Calculated properties

| Formula | System | Functional | Result |
|---|---|---|---|
| Si(111) with an on-top H monolayer (one per top Si) plus an additional 0.9 HCl per nm² | recoil ejection of SiCl from the surface, SiCl group with 3 Si–Si bonds to the solid and its Si at 2.24 Å below the outermost atom, launched as a whole with 9.623 eV along the outward normal, 1.15 nm² surface cell, T = 0 K, single trajectory | r2SCAN molecular dynamics | m(SiCl) within the atomic spheres at t = 9.68 fs 0.00 μB; m(SiCl) within the atomic spheres at t = 20.16 fs 0.00 μB; m(SiCl) within the atomic spheres at t = 33.91 fs 0.00 μB; m(SiCl) within the atomic spheres at t = 49.29 fs 0.17 μB; m(SiCl) within the atomic spheres at t = 69.09 fs 0.12 μB; m(SiCl) within the atomic spheres at t = 93.29 fs 0.24 μB |
| Cl-terminated Si0.5Ge0.5(100)-(2×1) (one Cl per dimer atom) | recoil ejection of SiCl from the surface, kick along the outward normal to the group SiCl as a whole, which has 1 Si-Si and 2 Si-Ge bonds to the surface and whose Si lies 2.05 Å below the highest atom, 1.22 nm² cell at 0 K, one trajectory after a recoil of 7.958 eV | r2SCAN molecular dynamics | m(SiCl) within the atomic spheres at t = 125.78 fs 0.19 μB; m(SiCl) within the atomic spheres at t = 156.07 fs 0.18 μB; m(SiCl) within the atomic spheres at t = 190.86 fs 0.25 μB |